[DFT-r2SCAN] Sr5Ti5O13 in P4/m: bulk modulus = 138 GPa
[DFT-PBEsol] Ti2AlC MAX phase in P63/mmc: bulk modulus = 146 GPa [measured: bulk modulus 144 GPa (MAX phase)]
[DFT-r2SCAN] KSrP in Pnma: bulk modulus = 27 GPa
[DFT-r2SCAN] AlTi3N2 MAX phase: bulk modulus = 194 GPa
[r2SCAN+rVV10] Bi3InTe6 in R3m: bulk modulus = 30 GPa
[DFT-r2SCAN] Y4NiAg in F-43m: bulk modulus = 59 GPa
[DFT-r2SCAN] K2Ag2In in Immm: bulk modulus = 23 GPa
[DFT-r2SCAN] BaAuSn3 in I4mm: bulk modulus = 56 GPa
[r2SCAN+rVV10] Y3Sb2Te in Immm: bulk modulus = 67 GPa
[DFT-r2SCAN] GaTiO3 in P-3: bulk modulus = 125 GPa
[r2SCAN+rVV10] ScTiSb in I4/mmm: bulk modulus = 95 GPa
[r2SCAN+U] Cu2NiSiO5 in C2/c: bulk modulus = 102 GPa